Computed values

## Sr₂NaKCl₆ (space group R3, no. 146), +1.5% uniaxial strain along [11-20]
PBEsol results
energy relative to the unstrained cell: 0.361 meV/atom
uniaxial stress, positive in tension: 0.298 GPa